DFT results

formula & space group & functional & result \\
\hline
MgAg7 & #225 & r2SCAN meta-GGA & avg. Bader vol. (Mg) 6.3 Å3; avg. Bader vol. (Ag) 19.0 Å3 \\
ZrMn4P2 & P42/mnm & r2SCAN meta-GGA & avg. Bader vol. (Zr) 13.7 Å3; avg. Bader vol. (Mn) 11.1 Å3; avg. Bader vol. (P) 17.0 Å3 \\
ThPN3 & #63 & r2SCAN meta-GGA & avg. Bader vol. (Th) 18.2 Å3; avg. Bader vol. (P) 3.6 Å3; avg. Bader vol. (N) 15.9 Å3 \\
Ti2Pd9Pt & #123 & r2SCAN meta-GGA & avg. Bader vol. (Ti) 9.5 Å3; avg. Bader vol. (Pd) 15.8 Å3; avg. Bader vol. (Pt) 17.6 Å3 \\
Y4CuAt5 & #12 & r2SCAN+rVV10 & avg. Bader vol. (Y) 18.3 Å3; avg. Bader vol. (Cu) 35.2 Å3; avg. Bader vol. (At) 48.5 Å3 \\
Sr3MgPt8 & R3m & r2SCAN meta-GGA & avg. Bader vol. (Sr) 16.4 Å3; avg. Bader vol. (Mg) 7.2 Å3; avg. Bader vol. (Pt) 21.8 Å3 \\
La3Ga8Al3 & #71 & r2SCAN meta-GGA & avg. Bader vol. (La) 22.6 Å3; avg. Bader vol. (Ga) 20.9 Å3; avg. Bader vol. (Al) 16.6 Å3 \\
Sr2CuAuSb2 & #187 & r2SCAN+rVV10 & avg. Bader vol. (Sr) 19.7 Å3; avg. Bader vol. (Cu) 20.9 Å3; avg. Bader vol. (Au) 29.1 Å3; avg. Bader vol. (Sb) 35.8 Å3 \\
ZrPt6Ga & #123 & r2SCAN meta-GGA & avg. Bader vol. (Zr) 11.2 Å3; avg. Bader vol. (Pt) 17.2 Å3; avg. Bader vol. (Ga) 10.7 Å3 \\
V2WCr & Immm & r2SCAN meta-GGA & avg. Bader vol. (V) 11.1 Å3; avg. Bader vol. (W) 18.9 Å3; avg. Bader vol. (Cr) 12.4 Å3 \\
tetragonal Y2Ge2O7 & - & r2SCAN meta-GGA & avg. Bader vol. (Y) 12.3 Å3; avg. Bader vol. (Ge) 7.9 Å3; avg. Bader vol. (O) 14.8 Å3 \\
BaIrSn2Ge & #107 & r2SCAN meta-GGA & avg. Bader vol. (Ba) 25.8 Å3; avg. Bader vol. (Ir) 26.7 Å3; avg. Bader vol. (Sn) 24.2 Å3; avg. Bader vol. (Ge) 23.6 Å3 \\
V15Mo & Cmmm & r2SCAN meta-GGA & avg. Bader vol. (V) 13.2 Å3; avg. Bader vol. (Mo) 19.3 Å3 \\
ZrOF2 & Pca21 & r2SCAN+rVV10 & avg. Bader vol. (Zr) 9.9 Å3; avg. Bader vol. (O) 12.0 Å3; avg. Bader vol. (F) 13.6 Å3 \\
La6SbP2Te3 & C2/m & r2SCAN+rVV10 & avg. Bader vol. (La) 23.9 Å3; avg. Bader vol. (Sb) 41.9 Å3; avg. Bader vol. (P) 34.0 Å3; avg. Bader vol. (Te) 42.8 Å3 \\
Sc5MgAu4 & #123 & r2SCAN meta-GGA & avg. Bader vol. (Sc) 12.1 Å3; avg. Bader vol. (Mg) 20.8 Å3; avg. Bader vol. (Au) 29.5 Å3 \\